Calculations on C1 N1 V1 Zr1 (#166) with MACE-MPA-0 (machine-learned potential) yield a mean atomic volume of 10.8 Å³ per atom. With rVV10, we obtain for La2GeI2 (P-3m1) a calculated electronic band gap of 0.31 eV. Calculations on a neutral Sc-on-In antisite (site 1 of 2) in ScIn2AlN4 (P2/m) (32-atom cell, from the pure elements) with PBEsol yield an energy of formation of -4.48 eV. Calculations on the point defect $\mathrm{Cr_{V}}$ (next to 2 Ru and 6 V) in Ru1 V8 (#139) (substitution level 1/24) with HSE12s (remark: doubtful: the cells may differ in a second way, such as a distortion that only some of them made, so their differences needn't come from the stated change) yield a mean density of states in a window of roughly ±0.4 eV centred on E$_{F}$ of 0.862 states/eV per atom. Calculations on Pd2 Sn1 Ti1 (#139) with HSE06 (remark: doubtful: it includes the strain energy of another functional's geometry) yield an E$_{f}$ of -0.77 eV atom⁻¹. Calculations on the (11-20) surface of Co6 Ni1 Pd1 (#156) (6.3 Å thick film) with BEEF-vdW (remark: doubtful: it includes the strain energy of another functional's geometry) yield a surface energy σ of 2.14 J/m2. Calculations on Cd3 S1 Te4 Zn2 (#8) with r²SCAN yield a m$_{h}$* (harmonic average over directions) of 0.443 m₀. With r²SCAN, we obtain for the (100) surface of Ba1 In3 Pt1 (#107) (9.5 Å thick film) a surface energy σ of 0.71 J/m2. With r²SCAN, we obtain for the point defect $\mathrm{Zn_{Bi}}$ in rhombohedral double perovskite Ba$_{2}$BiSbO$_{6}$ (substitution level 1/4) (remark: doubtful) a net spin magnetic moment per cell of 0.407 μB and a largest atomic spin magnetic moment of 0.025 μB. Calculations on the point defect $\mathrm{Sn_{As}}$ in chalcopyrite MgSiAs$_{2}$ (#122) (dopant: Sn, 5%) with WC yield a net spin magnetic moment per cell of 1 μB and a largest atomic spin magnetic moment of 0.420 μB. Calculations on a neutral Ga-on-Al antisite (site 1 of 3) in YGaAl6N8 (P-42m) (32-atom cell) with evGW0@r2SCAN yield a calculated max. energy gap near E$_{F}$ of 4.042 eV and a calculated energy gap between occupied and unoccupied states of 4.042 eV. With WC, we obtain for the point defect $\mathrm{Au_{Pb}}$ (site 3 of 3) in Hf2 O9 Pb3 Sn1 (#156) (substitution level 1/9) a net spin magnetic moment per cell of 1 μB and a largest atomic spin magnetic moment of 0.440 μB. Calculations on the point defect $\mathrm{Cl_{S}}$ in Lu2 S2 Te1 (#71) (substitution level 1/10) with HSE06 (remark: doubtful: it includes the strain energy of another functional's geometry) yield an energy of substitution of 1.27 eV. With PBEsol, we obtain for Hg1 Pb3 Sn2 Te6 (#2) a mean density of states in a window of roughly ±0.4 eV centred on E$_{F}$ of 0.300 states/eV per atom. With optB88-vdW, we obtain for C1 Hf4 N4 Zr1 (#107) (remark: doubtful) a mean density of states in a window of roughly ±0.4 eV centred on E$_{F}$ of 0.261 states/eV per atom. Calculations on LaNiCuSi2 (I-4m2) with r²SCAN yield a mean density of states in a window of roughly ±0.2 eV centred on E$_{F}$ of 0.424 states/eV per atom. Calculations on Ag1 Ba4 Ge1 (#15) with PBEsol yield a lattice parameter along the a axis of 10.57 Å, a lattice constant b of 14.95 Å and a c-axis length of 7.708 Å. With r²SCAN, we obtain for the (001) surface of Ti2V2C3 (C2/m) (9.9 Å film) (remark: doubtful: the cells may be in different spin or electronic states, so their differences needn't come from the stated change) a mean density of states in a window of roughly ±0.2 eV centred on E$_{F}$ of 0.371 states/eV per atom. Calculations on Ag1 F5 Fr1 (#12) with HSE06 (remark: doubtful: the k-points may have missed a band edge, or a crossing of bands) yield a mean density of states in a window of roughly ±0.4 eV centred on E$_{F}$ of 0.042 states/eV per atom. Calculations on the point defect $\mathrm{Ru_{In}}^{0}$ in Bi1 In2 O8 Ru1 (#65) (24 atoms/cell) with HSE06 (remark: doubtful: the cells may be in different spin or electronic states, so their differences needn't come from the stated change) yield a net spin magnetic moment per cell of 7 μB and a largest atomic spin magnetic moment of 1.816 μB. With HSE06, we obtain for the point defect $\mathrm{V_{La}}^{0}$ in Ca1 La2 Mg5 (#12) (32 atoms/cell) a mean density of states in a window of roughly ±0.4 eV centred on E$_{F}$ of 0.668 states/eV per atom. Calculations on Au4 Sb1 Sn3 (#25) with PET-OMat-S (machine-learned potential) yield an E$_{f}$ of -0.14 eV atom⁻¹. With GW (G0W0@r2SCAN), we obtain for Cd3 Mg3 O8 Zn2 (#12) a calculated max. energy gap near E$_{F}$ of 2.734 eV and a calculated energy gap between occupied and unoccupied states of 2.734 eV. Calculations on Al4 Fe1 Ir2 (#123) with r²SCAN yield a lattice parameter along the a axis of 5.836 Å, a c-axis length of 5.848 Å, a theoretical density of 9.141 g/cm^3, a mean nearest-neighbor separation of 2.503 Å and a Fe–neighbour distance averaged over the 8 closest atoms of 2.483 Å.